Computed values

BiSbSeTe2, 2D sheet; PW91; VBM depth below vacuum: 5.26 eV
monoclinic Cd2MgC3N6 (010) [C2/m], film thickness 15.5 Å; r²SCAN+rVV10; VBM depth below vacuum: 5.07 eV
rhombohedral AlInPSb (11-20) [R3m], film thickness 8.5 Å; r2SCAN; VBM depth below vacuum: 5.31 eV
rhombohedral GaInPSb (11-20) [R3m], film thickness 6.4 Å; PBEsol; VBM depth below vacuum: 4.81 eV
trigonal ZnMgO2 (11-20) [P3m1], film thickness 6.5 Å; PBE; VBM depth below vacuum: 5.76 eV
InGa2Al3Te6, sheet; revPBE (remark: doubtful); VBM depth below vacuum: 5.08 eV
orthorhombic yttrium chromite (001), film thickness 10.4 Å; PBEsol (remark: not the ground state); VBM depth below vacuum: 3.84 eV
tetragonal ZrOS [P4/nmm], (100) surface, 19.9 Å film; LDA; VBM depth below vacuum: 6.10 eV
Bi2Sb2Se5S, 2D sheet; PBE; VBM depth below vacuum: 5.63 eV
SbPbAsO6 [P312], (11-20) surface, 7.8 Å film; HSE06@PBE; VBM depth below vacuum: 8.33 eV
BiSb3Se2Te4, 2D sheet; PBE+rVV10L; VBM depth below vacuum: 5.15 eV
MoWSe4, 2D sheet; PBEsol; VBM depth below vacuum: 5.26 eV
trigonal Al3NPAs (11-20) [P3m1], film thickness 5.5 Å; PBE; VBM depth below vacuum: 5.31 eV
triclinic H5As3O10 (triarsenic acid) [P-1], 2D sheet, 2 layers thick; WC; VBM depth below vacuum: 7.45 eV
rock-salt cesium chloride (110) [Fm-3m], film thickness 22.5 Å; PBE; VBM depth below vacuum: 5.46 eV; vs observed: CsCl (Pm-3m): ionisation energy 7.71 eV (photoelectric threshold)
orthorhombic BiSbSe3 (100) [Pnma], film thickness 11.6 Å; PBE; VBM depth below vacuum: 5.34 eV